With DFT (r2SCAN), we obtain for a substitutional S impurity at the Te site (S(Te)) (site 1 of 2) in Sc₅BiTe₄ [C2/m, no. 12] (1 of 12 replaced) a substitution energy of -1.94 eV. Calculations on a substitutional B impurity at the N site (B(N)) in V₃Ga₂N [P4₁32, no. 213] (1 of 4 replaced) with DFT (r2SCAN) yield a substitution energy of 1.65 eV. With v2-sregTM, we obtain for a substitutional Au impurity at the Ni site (Au(Ni)) in NbNi₂ [Fd3̄m, no. 227] (1 of 16 replaced) a density of states within about 0.4 eV of the Fermi level of 1.204 states/eV per atom, a spin polarisation near the Fermi level of 2.86 %, a net spin moment of the cell of 9.49 μB and a largest spin moment on one atom of 0.522 μB. With HSE12s+SOC, we obtain for V₂MoPd (110) [P4/mmm, no. 123] (10.8 Å thick layer) a work function of 4.40 eV. Calculations on MgY₃O [R3̄m, no. 166] with DFT (r2SCAN) yield a lattice constant a of 6.839 Å and a lattice constant c of 8.373 Å. Calculations on the (110) surface of Ge4C [C2/m] (10.8 Å film) with AM05 yield a density of states within about 0.2 eV of the Fermi level of 0.172 states/eV per atom. Calculations on the (001) surface of Ti4PdS8 [I-4m2] (9.9 Å film) with TM (remark: doubtful: it includes the strain energy of another functional's geometry) yield a surface energy of 0.44 J/m2. With hybrid DFT (HSE06), we obtain for the (110) surface of Ni2PtF8 [C2/m] (10.8 Å film) (remark: not the ground state) an electron affinity of 4.04 eV. Calculations on the (110) surface of RhPdZnGa [P4mm] (12.9 Å film) with hybrid DFT (HSE06) yield a theoretical band gap of 0.00 eV. Calculations on Ti₂MoFe (110) [P4/mmm, no. 123] (4.3 Å thick layer) with hybrid DFT (HSE06) yield a density of states within about 0.2 eV of the Fermi level of 0.860 states/eV per atom. Calculations on a neutral Se vacancy (V(Se)) (next to 3 Cd and 1 Mg) in Mg₂Cd₂Se₃Te [Cm, no. 8] (32-atom cell, chemical potentials of the pure elements) with DFT-PBEsol yield a defect formation energy of 2.91 eV. With r2SCAN+D3(BJ), we obtain for a neutral O vacancy (V(O)) (4-fold site) in RuCu₂O₅ [C2/m, no. 12] (32-atom supercell) a density of states within about 0.4 eV of the Fermi level of 0.589 states/eV per atom. With DFT (LDA), we obtain for Al substituting for Si in Sc3Si2 [P4/mbm] (1 in 12) a density of states within about 0.4 eV of the Fermi level of 0.966 states/eV per atom. With DFT (LDA), we obtain for MgHg2Zn3Te6 [Cm] an energy of formation of -0.37 eV/atom. With DFT (r2SCAN), we obtain for a (11-20) film of SrAu2AgAl2 (about 9 Å thick) a density of states within about 0.2 eV of the Fermi level of 0.462 states/eV per atom. With DFT (LDA), we obtain for La₂SbTe₃ [P4/nmm, no. 129] a density of states within about 0.4 eV of the Fermi level of 0.206 states/eV per atom. With hybrid DFT (HSE06), we obtain for a substitutional Y impurity at the Ta site (Y(Ta)) in A15 Ta₃Sn (1 of 24 replaced) a density of states within about 0.4 eV of the Fermi level of 0.715 states/eV per atom. With DFT-PBEsol, we obtain for Mg4Rh2Ag3 [P-3m1] a bulk modulus of 100 GPa. With DFT (r2SCAN), we obtain for CdHg₂SeTe₂ (100) [Imm2, no. 44] (9.0 Å thick layer) an electron affinity of 4.42 eV. With HSE12s, we obtain for Y₃PtIn₃Sn₂ (101̄0) [P6̄2m, no. 189] (19.5 Å thick layer) a work function of 3.44 eV. Calculations on MgTiO₃ [P1̄, no. 2] with r2SCAN+rVV10 yield a hole mass (harmonic mean over directions) of 2.814 m_e. With rVV10, we obtain for InGeS₃ [C2/m, no. 12] a bulk modulus of 35 GPa. With EAM (force field), we obtain for AgCu₅ (010) [Cmmm, no. 65] (5.5 Å thick layer) a surface energy of 1.48 J/m2. Calculations on MgYRh (001) [Pnma, no. 62] (12.7 Å thick layer) with hybrid DFT (HSE06) (remark: doubtful: it includes the strain energy of another functional's geometry) yield a surface energy of 1.19 J/m2.